Task: estimate the r2SCAN+rVV10 result for tin zinc selenide (SnZnSe<sub>2</sub>) (space group P6<sub>3</sub>mc) (remark: without LO-TO splitting).
Answer: highest phonon wavenumber at q = 0 (without LO–TO splitting) 232 1/cm

Task: estimate the r2SCAN meta-GGA result for brownmillerite Ba<sub>2</sub>In<sub>2</sub>O<sub>5</sub> (under biaxial strain of +2% in the (001) plane, other dimensions fixed) (remark: without LO-TO splitting).
Answer: highest phonon wavenumber at q = 0 (without LO–TO splitting) 607 1/cm

Q: What does DFT (PBEsol) give for gold silver bromide (AuAgBr<sub>6</sub>) (space group R-3) (remark: without LO-TO splitting)?
A: The highest phonon wavenumber at q = 0 (without LO–TO splitting) is 205 1/cm.

Task: estimate the MACE-MPA-0 (machine-learned potential) result for Si (space group Ia-3) (uniaxial strain ∥ [001]: +3%, transverse dimensions constant) (remark: without LO-TO splitting).
Answer: highest phonon wavenumber at q = 0 (without LO–TO splitting) 324 1/cm
Experimentally, unstrained Si (Fd-3m) has a highest zone-centre phonon of 520 cm⁻¹ (Raman scattering).

Task: estimate the PET-OMat-S (machine-learned potential) result for intermetallic Nb<sub>4</sub>Co (space group Fmmm) (remark: without LO-TO splitting).
Answer: highest phonon wavenumber at q = 0 (without LO–TO splitting) 230 1/cm

Q: What does DFT (PBEsol) give for Rb2CdF4 (space group I4/mmm) (remark: without LO-TO splitting)?
A: The highest phonon wavenumber at q = 0 (without LO–TO splitting) is 413 1/cm.

Q: What does vdW-DF2 give for nickel lanthanum oxide (NiLa<sub>3</sub>O) (space group Pm-3m) (remark: without LO-TO splitting)?
A: The highest phonon wavenumber at q = 0 (without LO–TO splitting) is 350 1/cm.

Q: What does DFT (PBEsol) give for gold palladium antimonide (AuPdSb) (space group F-43m) (remark: without LO-TO splitting)?
A: The highest phonon wavenumber at q = 0 (without LO–TO splitting) is 159 1/cm.